Calculated properties

[r2SCAN] BaNb3O6 (space group Immm): modulus of elasticity in shear = 87 GPa, E = 219 GPa
[r2SCANh] PbS (space group P4/ncc): magnetization M = 0.0 Bohr magnetons per atom
[r2SCAN] Ag2 Lu3 Zn2 (space group I4/mmm, no. 139): magnetization M = 0.0 Bohr magnetons per atom
[r2SCAN] (0001)-oriented Al2 Pb1 S3 surface (space group P3̄m1, no. 164): specific surface energy = 0.0 J m⁻²